Calculated properties

Task: estimate the GGA-PBE result for Ti4SeTe7 (P3m1) (on the lattice of Mo4SeTe7).
Answer: mean density of states in a window of roughly ±0.4 eV centred on EF 0.798 states/eV per atom

Task: estimate the MACE-MPA-0 (machine-learned potential) result for FePI (Pmn2_1, no. 31) (uniaxial strain ∥ [010]: +2%) (remark: doubtful: it relaxed to a cell whose proportions differ from the given one's by over 8%).
Answer: total energy per atom referenced to zero strain 1.736 meV atom⁻¹ and uniaxial stress (+ tensile, − compressive) 1.425 GPa

Task: estimate the GGA-PBEsol result for AgAs2 (Pnnm, no. 58).
Answer: mean density of states in a window of roughly ±0.2 eV centred on EF 0.264 states/eV per atom

Q: What does rSCAN give for La2AlRuO6 (R-3) (remark: doubtful: it includes the strain energy of another functional's geometry)?
A: The enthalpy of formation is -3.04 eV atom⁻¹.

Task: estimate the r2SCAN+rVV10 result for Cd2Zn3S4Se (R3m) (at 1 GPa).
Answer: effective mass of electrons 0.17 m_e

Q: What does GGA-PBE give for SnGeO3 (C2/c, no. 15)?
A: The enthalpy of formation is -1.45 eV atom⁻¹.

Task: estimate the HSE06@PBE result for In3Ga2AlP6 (P3m1, no. 156) (-2.4% isotropic strain within the (0001) plane).
Answer: theoretical lowest direct bandgap 1.686 eV

Task: estimate the GGA-PBE result for Ti6BSi2 (P-62m, no. 189) (+3% isotropic strain within the (0001) plane).
Answer: out-of-plane strain normal to (0001) -2.399 %

Q: What does GGA-PBEsol give for wurtzite CdS?
A: The lowest zone-center optical phonon frequency (negative if imaginary) is 44.10 cm⁻¹.

Task: estimate the r²SCAN result for Tl2CoAlF7 (Imma, no. 74).
Answer: total magnetic moment per atom 0.00 Bohr magnetons per atom

Task: estimate the GFN1-xTB (tight binding) result for W3MoS6Se2 (P3m1, no. 156) (uniaxial strain ∥ [11-20]: +3%).
Answer: volume per atom 17.9 Å3/atom

Task: estimate the vdW-DF-cx result for W3MoS8 (Pm, no. 6).
Answer: mean density of states in a window of roughly ±0.4 eV centred on EF 0.299 states/eV per atom

Task: estimate the HSE06 result for Zn3Cu5O8 (P4mm).
Answer: theoretical energy gap 0.00 eV

Task: estimate the HSE06@PBE result for Ge2STe (Cm, no. 8).
Answer: theoretical energy gap 0.80 eV

Task: estimate the LDA result for Th3Ge2 (P4/mbm, no. 127).
Answer: mean density of states in a window of roughly ±0.2 eV centred on EF 0.912 states/eV per atom

Task: estimate the HSE06+D3(BJ) result for AlIn3PAs3 (Pm, no. 6) (at p = 6 GPa).
Answer: theoretical lowest direct bandgap 1.526 eV